Relaxed structures from a DFT study of the reaction O-H* + AlMe3 → O-AlMe2* + CH4 (first ligand exchange) on 4H-SiC(0001), with one OH on each top Si atom

They can include metastable forms, forms that only their symmetry keeps from distorting, and reference structures, such as a clean host or a free molecule. Many lattices were held, and may come from another functional. Learned potentials proposed many of the starting structures, and made any amorphous part.

A slab (1 Al, 51 C, 33 H, 12 O and 48 Si atoms), relaxed in r2SCAN+rVV10 with the first 36 atoms held:
145
Lattice="10.6518 0 0 -5.3259 9.2248 0 0 0 27.5" pbc="T T F"
H 0 0 6
H 5.326 0 6
H 2.663 1.538 6
H 7.989 1.538 6
H 0 3.075 6
H 5.326 3.075 6
H -2.663 4.613 6
H 2.663 4.613 6
H 0 6.15 6
H 5.326 6.15 6
H -2.663 7.688 6
H 2.663 7.688 6
C 0 0 7.098
C 5.326 0 7.098
C 2.663 1.537 7.098
C 7.989 1.537 7.098
C 0 3.075 7.098
C 5.326 3.075 7.098
C -2.663 4.612 7.098
C 2.663 4.612 7.098
C 0 6.15 7.098
C 5.326 6.15 7.098
C -2.663 7.687 7.098
C 2.663 7.687 7.098
Si 3.551 0 7.729
Si 8.876 0 7.729
Si 0.888 1.537 7.729
Si 6.214 1.537 7.729
Si -1.775 3.075 7.729
Si 3.551 3.075 7.729
Si 0.888 4.612 7.729
Si 6.214 4.612 7.729
Si -1.775 6.15 7.729
Si 3.551 6.15 7.729
Si -4.438 7.687 7.729
Si 0.888 7.687 7.729
C 3.551 0.001 9.617
C 8.878 0.001 9.614
C 0.888 1.537 9.615
C 6.213 1.534 9.616
C -1.775 3.076 9.615
C 3.551 3.076 9.615
C 0.887 4.613 9.617
C 6.215 4.61 9.615
C -1.775 6.151 9.617
C 3.552 6.151 9.614
C -4.436 7.686 9.616
C 0.888 7.686 9.616
Si 2.664 1.539 10.244
Si 7.99 1.539 10.242
Si 0 3.074 10.243
Si 5.326 3.072 10.242
Si -2.662 4.614 10.245
Si 2.663 4.614 10.242
Si 5.328 6.147 10.242
Si -0.001 6.15 10.248
Si -2.66 7.689 10.245
Si 2.664 7.688 10.241
Si -5.324 9.224 10.243
Si -0.001 9.221 10.247
C 2.664 1.542 12.127
C 7.991 1.541 12.122
C 0 3.072 12.125
C 5.326 3.069 12.122
C -2.662 4.617 12.129
C 2.663 4.617 12.123
C -0.001 6.149 12.135
C 5.328 6.145 12.123
C -2.66 7.691 12.13
C 2.664 7.69 12.12
C -5.323 9.221 12.125
C 0 9.217 12.133
Si 1.779 0.005 12.759
Si 7.105 0.004 12.757
Si 4.44 1.531 12.762
Si 9.765 1.532 12.756
Si 1.775 3.083 12.758
Si 7.101 3.078 12.757
Si -0.887 4.607 12.765
Si 4.439 4.605 12.755
Si -3.549 6.157 12.761
Si 1.777 6.156 12.76
Si -0.89 7.682 12.78
Si 4.439 7.68 12.753
C 7.112 0.014 14.64
C 9.772 1.522 14.647
C 1.78 3.094 14.647
C 7.105 3.086 14.644
C 4.444 4.595 14.641
C 1.783 6.167 14.647
C 4.445 7.67 14.639
C 1.786 0.013 14.652
C 4.444 1.523 14.652
C -0.882 4.597 14.656
C -3.545 6.168 14.655
C -0.886 7.675 14.697
Si 5.334 9.205 15.238
Si 2.676 1.563 15.254
Si 8.003 1.553 15.259
Si 0.014 3.057 15.265
Si 5.339 3.06 15.259
Si -2.655 4.624 15.253
Si 2.678 4.633 15.257
Si 0.02 6.125 15.275
Si 5.332 6.128 15.254
Si -2.659 7.703 15.276
Si 2.679 7.707 15.258
Si 0.026 9.221 15.273
O 2.783 1.631 16.898
O 8.135 1.628 16.903
O 0.127 2.981 16.91
O 5.449 3.013 16.906
O -2.565 4.69 16.892
O 2.793 4.702 16.904
O 0.185 6.062 16.91
O 5.425 6.059 16.898
O 2.808 7.781 16.902
O -5.166 9.115 16.886
O 0.249 9.2 16.896
O -2.754 7.82 16.977
H -3.645 8.235 17.163
H 7.319 1.915 17.344
H 1.979 1.961 17.332
H -0.684 2.662 17.339
H 4.629 2.735 17.345
H 7.268 4.972 17.329
H 1.996 5.07 17.322
H 4.616 5.718 17.316
H 2.014 8.144 17.328
H -0.563 5.747 17.444
H 4.717 8.745 17.351
H -0.478 9.183 17.546
Al -2.267 7.715 18.974
H 3.935 1.029 19.095
H -1.721 5.078 19.098
H 5.803 7.28 19.191
C 4.198 0.039 19.479
C -1.398 6.03 19.527
H -0.303 6.064 19.493
H -4.494 8.988 19.473
H -0.037 9.159 19.467
C -4.114 7.97 19.619
H 3.936 0.074 20.549
H -1.649 5.964 20.596
H -4.12 7.795 20.703

A slab (1 Al, 51 C, 33 H, 12 O and 48 Si atoms), relaxed in r2SCAN+rVV10 with the first 36 atoms held:
145
Lattice="10.6518 0 0 -5.3259 9.2248 0 0 0 27.5" pbc="T T F"
H 0 0 6
H 5.326 0 6
H 2.663 1.538 6
H 7.989 1.538 6
H 0 3.075 6
H 5.326 3.075 6
H -2.663 4.613 6
H 2.663 4.613 6
H 0 6.15 6
H 5.326 6.15 6
H -2.663 7.688 6
H 2.663 7.688 6
C 0 0 7.098
C 5.326 0 7.098
C 2.663 1.537 7.098
C 7.989 1.537 7.098
C 0 3.075 7.098
C 5.326 3.075 7.098
C -2.663 4.612 7.098
C 2.663 4.612 7.098
C 0 6.15 7.098
C 5.326 6.15 7.098
C -2.663 7.687 7.098
C 2.663 7.687 7.098
Si 3.551 0 7.729
Si 8.876 0 7.729
Si 0.888 1.537 7.729
Si 6.214 1.537 7.729
Si -1.775 3.075 7.729
Si 3.551 3.075 7.729
Si 0.888 4.612 7.729
Si 6.214 4.612 7.729
Si -1.775 6.15 7.729
Si 3.551 6.15 7.729
Si -4.438 7.687 7.729
Si 0.888 7.687 7.729
C 3.552 0 9.616
C 8.877 0.002 9.616
C 0.888 1.535 9.615
C 6.214 1.535 9.617
C 3.552 3.076 9.614
C 8.875 3.076 9.617
C 0.888 4.611 9.615
C 6.213 4.611 9.615
C -1.775 6.15 9.616
C 3.552 6.153 9.616
C -4.437 7.686 9.616
C 0.888 7.686 9.615
Si 2.664 1.539 10.243
Si 7.988 1.538 10.248
Si -0.001 3.072 10.241
Si 5.327 3.072 10.244
Si -2.665 4.614 10.245
Si 2.665 4.614 10.24
Si 0 6.148 10.243
Si 5.327 6.149 10.245
Si -2.662 7.688 10.244
Si 2.663 7.692 10.245
Si -5.326 9.223 10.244
Si 0.001 9.222 10.246
C 2.665 1.542 12.124
C 7.987 1.54 12.133
C -0.003 3.068 12.12
C 5.329 3.069 12.125
C -2.666 4.619 12.129
C 2.667 4.617 12.118
C 0.001 6.145 12.126
C 5.328 6.146 12.13
C -2.661 7.691 12.128
C 2.663 7.697 12.127
C 0.001 9.217 12.128
C 5.327 9.219 12.126
Si 1.773 3.085 12.748
Si 1.777 0.006 12.754
Si 7.095 0.006 12.777
Si 4.444 1.528 12.763
Si 9.764 1.528 12.761
Si 7.102 3.08 12.765
Si -0.889 4.603 12.753
Si 4.441 4.604 12.759
Si -3.549 6.159 12.766
Si 1.781 6.157 12.751
Si -0.885 7.682 12.766
Si 4.437 7.681 12.762
C 1.787 0.017 14.646
C 4.448 1.519 14.647
C 1.775 3.102 14.631
C -0.886 4.587 14.638
C 4.449 4.593 14.648
C 1.791 6.167 14.632
C 7.093 0.016 14.676
C 9.772 1.514 14.654
C 7.11 3.092 14.658
C -3.542 6.175 14.672
C -0.878 7.665 14.663
C 4.442 7.67 14.655
Si 2.676 1.575 15.226
Si 0.025 6.113 15.229
Si -2.639 7.716 15.247
Si 8.001 1.552 15.27
Si 0.013 3.054 15.255
Si 5.339 3.051 15.263
Si -2.645 4.63 15.265
Si 2.679 4.633 15.252
Si 5.333 6.128 15.267
Si 2.67 7.707 15.265
Si -5.309 9.201 15.254
Si -0.005 9.206 15.336
O 8.137 1.626 16.916
O 2.777 1.673 16.859
O 0.118 2.977 16.903
O 5.444 2.978 16.911
O -2.524 4.718 16.912
O 2.789 4.709 16.898
O 0.192 5.992 16.858
O 5.44 6.053 16.916
O 2.781 7.764 16.915
O -5.161 9.093 16.906
O -2.591 7.873 16.959
O -0.05 9.11 16.95
H 1.989 2.018 17.308
H -0.685 2.621 17.318
H 4.647 2.605 17.325
H 7.308 5.008 17.343
H 1.986 5.075 17.308
H -0.563 5.627 17.346
H 4.639 5.686 17.328
H 1.971 8.084 17.346
H -3.474 8.184 17.271
H 4.693 8.744 17.339
H 7.337 1.942 17.367
Al -1.181 8.558 18.217
H 2.123 0.611 19.243
H 0.53 6.808 19.201
H 6.662 0.511 19.299
H 3.534 1.646 19.299
H -1.1 6.157 19.268
C 3.21 0.605 19.399
C -0.518 7.086 19.353
H 6.178 2.211 19.53
C 6.779 1.394 19.931
H 7.829 1.686 19.953
H 3.372 0.322 20.446
H -0.62 7.398 20.398
H 6.444 1.16 20.94

A slab (1 Al, 51 C, 33 H, 12 O and 48 Si atoms), relaxed in r2SCAN+rVV10 with the first 36 atoms held:
145
Lattice="10.6518 0 0 -5.3259 9.2248 0 0 0 27.5" pbc="T T F"
H 0 0 6
H 5.326 0 6
H 2.663 1.538 6
H 7.989 1.538 6
H 0 3.075 6
H 5.326 3.075 6
H -2.663 4.613 6
H 2.663 4.613 6
H 0 6.15 6
H 5.326 6.15 6
H -2.663 7.688 6
H 2.663 7.688 6
C 0 0 7.098
C 5.326 0 7.098
C 2.663 1.537 7.098
C 7.989 1.537 7.098
C 0 3.075 7.098
C 5.326 3.075 7.098
C -2.663 4.612 7.098
C 2.663 4.612 7.098
C 0 6.15 7.098
C 5.326 6.15 7.098
C -2.663 7.687 7.098
C 2.663 7.687 7.098
Si 3.551 0 7.729
Si 8.877 0 7.729
Si 0.888 1.537 7.729
Si 6.214 1.537 7.729
Si -1.775 3.075 7.729
Si 3.551 3.075 7.729
Si 0.888 4.612 7.729
Si 6.213 4.612 7.729
Si -1.775 6.15 7.729
Si 3.551 6.15 7.729
Si -4.438 7.687 7.729
Si 0.888 7.687 7.729
C 3.55 0.002 9.616
C 8.878 0.001 9.616
C 0.887 1.536 9.616
C 6.214 1.537 9.614
C -1.775 3.077 9.615
C 3.549 3.074 9.616
C 0.887 4.611 9.615
C 6.213 4.612 9.614
C 3.551 6.15 9.615
C -1.776 6.153 9.616
C -4.438 7.687 9.616
C 0.888 7.687 9.614
Si 0.002 -0.001 10.246
Si 2.661 1.537 10.248
Si 7.99 1.54 10.242
Si -0.001 3.074 10.245
Si 5.325 3.073 10.242
Si -2.664 4.615 10.243
Si 2.662 4.613 10.244
Si 0 6.149 10.242
Si 5.326 6.148 10.244
Si -2.664 7.691 10.247
Si 2.664 7.688 10.243
Si 0 9.224 10.241
C 2.66 1.538 12.135
C 7.99 1.543 12.123
C 0 3.071 12.128
C 5.325 3.07 12.121
C -2.664 4.618 12.123
C 2.662 4.615 12.125
C 0.001 6.147 12.122
C 5.326 6.146 12.127
C -2.664 7.695 12.133
C 2.665 7.691 12.125
C -5.324 9.221 12.131
C 0 9.222 12.12
Si 1.772 0.005 12.78
Si 7.1 0.007 12.753
Si 4.439 1.531 12.76
Si 9.764 1.531 12.762
Si 1.776 3.081 12.765
Si 7.1 3.082 12.755
Si -0.889 4.61 12.758
Si 4.437 4.605 12.758
Si -3.55 6.156 12.762
Si 1.775 6.155 12.757
Si -0.885 7.683 12.758
Si 4.441 7.683 12.76
C 7.107 0.018 14.639
C 4.445 1.52 14.647
C 7.105 3.092 14.641
C -0.885 4.601 14.645
C 4.442 4.594 14.647
C 1.781 6.165 14.648
C -0.878 7.674 14.642
C 1.776 0.012 14.698
C 9.769 1.52 14.656
C 1.78 3.091 14.656
C -3.546 6.164 14.653
C 4.448 7.675 14.653
Si 2.671 7.707 15.239
Si 2.682 1.563 15.275
Si 7.994 1.56 15.254
Si 0.007 3.063 15.255
Si 5.339 3.055 15.258
Si -2.652 4.627 15.26
Si 2.675 4.631 15.265
Si 0.013 6.134 15.26
Si 5.337 6.124 15.255
Si -2.639 7.691 15.275
Si 0.015 9.206 15.259
Si 5.329 9.21 15.278
O 2.847 1.625 16.911
O 8.087 1.63 16.898
O 0.102 2.997 16.894
O 5.455 2.986 16.905
O -2.541 4.673 16.907
O 2.792 4.707 16.91
O 0.148 6.06 16.904
O 5.446 6.054 16.899
O -2.417 7.712 16.898
O 2.828 7.798 16.887
O 0.146 9.134 16.902
O 5.233 9.092 16.979
H 4.344 8.672 17.162
H 7.279 1.968 17.318
H 4.66 2.621 17.327
H -0.716 2.721 17.336
H 7.29 4.945 17.347
H 1.982 5.023 17.341
H 4.644 5.719 17.334
H -0.648 8.778 17.334
H 2.098 1.938 17.444
H -0.667 5.78 17.35
H 2.062 8.165 17.359
H -3.145 7.718 17.545
Al -4.947 9.208 18.984
H 0.894 2.625 19.136
H 6.617 6.678 19.051
H 8.45 0.436 19.193
C 1.248 1.67 19.533
H 2.341 1.656 19.463
C -3.808 7.657 19.485
H -2.72 7.791 19.496
H 3.465 7.951 19.483
C 3.854 8.967 19.623
H -4.089 7.564 20.546
H 1.035 1.706 20.612
H 3.849 9.146 20.706

A slab (1 Al, 51 C, 33 H, 12 O and 48 Si atoms), relaxed in r2SCAN+rVV10 with the first 36 atoms held:
145
Lattice="10.6518 0 0 -5.3259 9.2248 0 0 0 27.5" pbc="T T F"
H 0 0 6
H 5.326 0 6
H 2.663 1.538 6
H 7.989 1.538 6
H 0 3.075 6
H 5.326 3.075 6
H -2.663 4.613 6
H 2.663 4.613 6
H 0 6.15 6
H 5.326 6.15 6
H -2.663 7.688 6
H 2.663 7.688 6
C 0 0 7.098
C 5.326 0 7.098
C 2.663 1.537 7.098
C 7.989 1.537 7.098
C 0 3.075 7.098
C 5.326 3.075 7.098
C -2.663 4.612 7.098
C 2.663 4.612 7.098
C 0 6.15 7.098
C 5.326 6.15 7.098
C -2.663 7.687 7.098
C 2.663 7.687 7.098
Si 3.551 0 7.729
Si 8.877 0 7.729
Si 0.888 1.537 7.729
Si 6.214 1.537 7.729
Si -1.775 3.075 7.729
Si 3.551 3.075 7.729
Si 0.888 4.612 7.729
Si 6.213 4.612 7.729
Si -1.775 6.15 7.729
Si 3.551 6.15 7.729
Si -4.438 7.687 7.729
Si 0.888 7.687 7.729
C 3.55 0.002 9.616
C 8.878 0.001 9.616
C 0.888 1.537 9.616
C 6.214 1.537 9.614
C -1.775 3.077 9.614
C 3.549 3.074 9.616
C 0.887 4.611 9.615
C 6.213 4.612 9.614
C 3.551 6.15 9.615
C -1.776 6.153 9.616
C -4.438 7.687 9.616
C 0.889 7.687 9.614
Si 5.326 -0.001 10.242
Si 2.661 1.537 10.248
Si 7.99 1.54 10.242
Si 0 3.074 10.245
Si 5.325 3.073 10.242
Si -2.663 4.615 10.243
Si 2.662 4.613 10.244
Si 0 6.149 10.242
Si 5.326 6.148 10.244
Si -2.664 7.691 10.247
Si 2.664 7.688 10.243
Si -5.324 9.224 10.246
C 2.661 1.538 12.135
C 7.991 1.543 12.123
C 0 3.071 12.128
C 5.325 3.071 12.121
C -2.663 4.618 12.122
C 2.662 4.615 12.125
C 0.001 6.147 12.122
C 5.326 6.146 12.127
C -2.664 7.695 12.133
C 2.666 7.691 12.125
C -5.323 9.221 12.131
C 0.001 9.222 12.12
Si 1.773 0.005 12.78
Si 7.101 0.007 12.753
Si 4.44 1.531 12.76
Si 9.764 1.531 12.762
Si 1.776 3.08 12.766
Si 7.1 3.082 12.755
Si -0.889 4.609 12.757
Si 4.438 4.605 12.758
Si -3.549 6.156 12.762
Si 1.776 6.155 12.757
Si -0.885 7.683 12.758
Si 4.442 7.683 12.76
C 7.108 0.017 14.639
C 4.445 1.52 14.647
C 7.105 3.092 14.641
C -0.884 4.602 14.644
C 4.442 4.594 14.647
C 1.782 6.166 14.648
C -0.878 7.674 14.642
C 1.777 0.012 14.698
C 9.769 1.519 14.656
C 1.78 3.09 14.658
C -3.545 6.163 14.652
C 4.449 7.674 14.654
Si 2.671 7.707 15.24
Si 2.683 1.562 15.277
Si 7.994 1.559 15.254
Si 0.007 3.064 15.256
Si 5.339 3.055 15.258
Si -2.651 4.626 15.259
Si 2.676 4.631 15.265
Si 0.013 6.134 15.26
Si 5.338 6.124 15.255
Si -2.638 7.69 15.275
Si 0.016 9.206 15.257
Si 5.33 9.21 15.278
O 2.854 1.623 16.91
O 8.085 1.628 16.898
O 0.092 2.998 16.894
O 5.454 2.986 16.905
O -2.542 4.672 16.906
O 2.792 4.707 16.91
O 0.146 6.059 16.903
O 5.449 6.053 16.899
O -2.417 7.709 16.899
O 2.825 7.8 16.888
O 0.151 9.134 16.901
O 5.241 9.096 16.979
H 4.352 8.681 17.169
H 7.276 1.967 17.316
H 4.658 2.62 17.326
H -0.73 2.72 17.329
H 7.288 4.947 17.343
H 1.982 5.027 17.34
H 4.647 5.72 17.335
H -0.67 5.777 17.347
H -0.64 8.774 17.335
H 2.057 8.172 17.352
H 2.105 1.917 17.455
H -3.145 7.705 17.546
Al -4.923 9.217 18.983
H 1.019 2.621 19.08
H 6.559 6.665 19.109
H 8.49 0.511 19.202
H 2.403 1.601 19.513
C 1.309 1.664 19.524
C -3.816 7.649 19.502
H -2.724 7.74 19.483
H 3.461 8.016 19.472
C 3.876 9.019 19.625
H 1.036 1.746 20.586
H -4.073 7.608 20.572
H 3.875 9.186 20.71

A slab (1 Al, 51 C, 33 H, 12 O and 48 Si atoms), relaxed in r2SCAN+rVV10 with the first 36 atoms held:
145
Lattice="10.6518 0 0 -5.3259 9.2248 0 0 0 27.5" pbc="T T F"
H 0 0 6
H 5.326 0 6
H 2.663 1.538 6
H 7.989 1.538 6
H 0 3.075 6
H 5.326 3.075 6
H -2.663 4.613 6
H 2.663 4.613 6
H 0 6.15 6
H 5.326 6.15 6
H -2.663 7.688 6
H 2.663 7.688 6
C 0 0 7.098
C 5.326 0 7.098
C 2.663 1.537 7.098
C 7.989 1.537 7.098
C 0 3.075 7.098
C 5.326 3.075 7.098
C -2.663 4.612 7.098
C 2.663 4.612 7.098
C 0 6.15 7.098
C 5.326 6.15 7.098
C -2.663 7.687 7.098
C 2.663 7.687 7.098
Si 3.551 0 7.729
Si 8.877 0 7.729
Si 0.888 1.537 7.729
Si 6.214 1.537 7.729
Si -1.775 3.075 7.729
Si 3.551 3.075 7.729
Si 0.888 4.612 7.729
Si 6.213 4.612 7.729
Si -1.775 6.15 7.729
Si 3.551 6.15 7.729
Si -4.438 7.687 7.729
Si 0.888 7.687 7.729
C 3.55 0.001 9.615
C 8.878 0.001 9.616
C 0.887 1.536 9.617
C 6.214 1.538 9.614
C -1.775 3.077 9.614
C 3.55 3.073 9.617
C 0.889 4.611 9.614
C 6.212 4.612 9.616
C -1.777 6.152 9.615
C 3.551 6.15 9.615
C -4.439 7.687 9.617
C 0.889 7.687 9.614
Si 5.326 0 10.24
Si 2.661 1.535 10.249
Si 7.99 1.54 10.242
Si 0 3.075 10.243
Si 5.325 3.074 10.244
Si -2.664 4.615 10.243
Si 2.665 4.612 10.244
Si 0 6.149 10.24
Si 5.325 6.149 10.247
Si -2.665 7.691 10.247
Si 2.665 7.688 10.243
Si -5.325 9.223 10.247
C 5.325 0 12.117
C 2.659 1.535 12.136
C 7.991 1.543 12.123
C 0.002 3.073 12.124
C 5.324 3.072 12.127
C -2.664 4.616 12.123
C 2.667 4.614 12.124
C 0 6.146 12.117
C 5.326 6.149 12.132
C -2.665 7.694 12.132
C 2.664 7.689 12.125
C 5.327 9.221 12.135
Si 7.099 0.005 12.749
Si 1.771 0.001 12.783
Si -0.884 1.535 12.757
Si 4.437 1.533 12.763
Si 1.778 3.081 12.762
Si 7.1 3.081 12.756
Si -0.888 4.61 12.755
Si 4.44 4.609 12.769
Si -3.548 6.155 12.763
Si 1.775 6.151 12.754
Si -0.883 7.684 12.751
Si 4.437 7.684 12.77
C 7.103 0.017 14.632
C -0.879 1.532 14.65
C 1.784 3.091 14.648
C 7.105 3.089 14.648
C -0.885 4.604 14.644
C -3.54 6.162 14.65
C 1.778 6.159 14.634
C -0.875 7.678 14.629
C 1.769 0.007 14.707
C 4.44 1.525 14.653
C 4.449 4.605 14.665
C 4.438 7.68 14.672
Si 7.995 1.553 15.228
Si 2.676 1.565 15.278
Si 0.017 3.077 15.255
Si 5.339 3.06 15.271
Si -2.649 4.626 15.26
Si 2.676 4.635 15.269
Si 0.014 6.139 15.25
Si 5.346 6.143 15.27
Si -2.632 7.691 15.267
Si 2.654 7.699 15.257
Si 0.012 9.21 15.252
Si 5.315 9.217 15.283
O 8.167 1.563 16.878
O 2.79 1.659 16.921
O 0.166 3.042 16.897
O 5.477 2.99 16.912
O -2.523 4.66 16.907
O 2.773 4.697 16.909
O 0.133 6.089 16.896
O 5.548 6.154 16.904
O -2.378 7.708 16.886
O 2.686 7.739 16.893
O 0.133 9.145 16.9
O 10.513 0.058 16.987
H 9.677 0.555 17.177
H 2.024 2.076 17.347
H 1.978 5.055 17.335
H -0.703 5.872 17.338
H 1.847 8.017 17.295
H -0.663 8.774 17.319
H 7.359 1.735 17.386
H 4.661 2.717 17.36
H -0.647 2.971 17.417
H 7.311 4.932 17.354
H 4.759 6.121 17.466
H -3.048 7.95 17.55
H 2.803 0.195 19.015
H 3.584 7.014 18.987
Al 5.493 8.846 18.98
H 9.07 1.59 19.3
H 0.073 2.199 19.432
H -2.761 7.71 19.441
C -3.231 8.7 19.434
C 4.5 7.237 19.542
C -0.571 1.334 19.637
H 5.12 6.331 19.559
H -3.325 8.963 20.5
H 4.186 7.397 20.583
H -0.638 1.267 20.732

A slab (1 Al, 51 C, 33 H, 12 O and 48 Si atoms), relaxed in r2SCAN+rVV10 with the first 36 atoms held:
145
Lattice="10.6518 0 0 -5.3259 9.2248 0 0 0 27.5" pbc="T T F"
H 0 0 6
H 5.326 0 6
H 2.663 1.538 6
H 7.989 1.538 6
H 0 3.075 6
H 5.326 3.075 6
H -2.663 4.613 6
H 2.663 4.613 6
H 0 6.15 6
H 5.326 6.15 6
H -2.663 7.688 6
H 2.663 7.688 6
C 0 0 7.098
C 5.326 0 7.098
C 2.663 1.537 7.098
C 7.989 1.537 7.098
C 0 3.075 7.098
C 5.326 3.075 7.098
C -2.663 4.612 7.098
C 2.663 4.612 7.098
C 0 6.15 7.098
C 5.326 6.15 7.098
C -2.663 7.687 7.098
C 2.663 7.687 7.098
Si 3.551 0 7.729
Si 8.876 0 7.729
Si 0.888 1.537 7.729
Si 6.214 1.537 7.729
Si -1.775 3.075 7.729
Si 3.551 3.075 7.729
Si 0.888 4.612 7.729
Si 6.214 4.612 7.729
Si -1.775 6.15 7.729
Si 3.551 6.15 7.729
Si -4.438 7.687 7.729
Si 0.888 7.687 7.729
C 3.551 0.001 9.614
C 8.877 0.001 9.616
C 0.888 1.537 9.616
C 6.215 1.536 9.616
C -1.775 3.076 9.616
C 3.552 3.076 9.614
C 0.887 4.61 9.616
C 6.214 4.612 9.615
C -1.776 6.151 9.615
C 3.551 6.151 9.615
C -4.439 7.689 9.617
C 0.889 7.685 9.615
Si -0.001 0.001 10.248
Si 2.663 1.538 10.242
Si 7.991 1.539 10.245
Si -0.001 3.072 10.247
Si 5.327 3.074 10.242
Si -2.663 4.615 10.245
Si 2.664 4.614 10.242
Si 0 6.148 10.243
Si 5.326 6.15 10.243
Si -2.663 7.69 10.244
Si 2.664 7.689 10.245
Si 0.001 9.222 10.242
C -0.001 0.001 12.134
C 2.664 1.54 12.12
C 7.991 1.541 12.13
C -0.001 3.068 12.132
C 5.328 3.072 12.124
C -2.662 4.617 12.127
C 2.664 4.617 12.12
C 0 6.146 12.123
C 5.327 6.148 12.124
C -2.664 7.693 12.125
C 2.664 7.692 12.127
C 0.002 9.22 12.123
Si 1.776 0.008 12.763
Si 7.102 0.007 12.761
Si 4.438 1.53 12.754
Si 9.76 1.533 12.778
Si 1.78 3.08 12.756
Si 7.105 3.08 12.759
Si -0.886 4.607 12.762
Si 4.439 4.609 12.755
Si -3.55 6.157 12.761
Si 1.775 6.154 12.757
Si -0.888 7.681 12.758
Si 4.441 7.683 12.762
C 4.445 1.519 14.64
C 1.787 3.09 14.637
C 4.445 4.6 14.644
C 1.779 6.163 14.645
C -0.884 7.671 14.645
C 4.447 7.672 14.649
C 1.78 0.019 14.652
C 7.106 0.016 14.655
C 9.762 1.526 14.696
C 7.111 3.088 14.651
C -0.881 4.598 14.652
C -3.545 6.167 14.651
Si 5.332 3.058 15.232
Si 2.675 7.699 15.249
Si 2.679 1.559 15.26
Si 7.987 1.55 15.277
Si 0.026 3.07 15.269
Si -2.648 4.635 15.259
Si 2.677 4.629 15.257
Si 0.013 6.135 15.262
Si 5.339 6.133 15.264
Si -2.651 7.708 15.262
Si -5.311 9.202 15.277
Si 0.006 9.203 15.26
O 2.802 1.633 16.903
O 0.255 3.047 16.891
O 5.49 2.981 16.879
O -2.53 4.694 16.905
O 2.81 4.699 16.9
O 0.123 6.083 16.908
O 5.451 6.062 16.909
O -2.536 7.779 16.909
O 2.809 7.761 16.884
O -5.191 9.142 16.92
O 0.104 9.138 16.904
O 7.87 1.664 16.977
H 6.994 2.117 17.149
H 2.013 2.016 17.323
H 1.995 4.98 17.345
H 7.321 5.019 17.348
H -0.691 5.781 17.342
H 4.636 5.752 17.339
H -3.33 8.145 17.334
H -0.701 8.794 17.326
H 4.724 2.63 17.362
H 2.015 8.035 17.367
H 4.702 8.751 17.387
H -0.465 2.931 17.536
Al 8.27 1.475 18.979
H 5.665 1.429 19.234
H -1.051 3.81 19.169
H 4.293 8.362 19.222
H 0.074 2.46 19.447
H 6.242 3.091 19.427
C -0.974 2.77 19.509
H 2.567 8.149 19.506
C 6.492 2.041 19.615
C 3.389 8.871 19.572
H -1.195 2.818 20.587
H 3.554 9.026 20.65
H 6.484 1.917 20.707
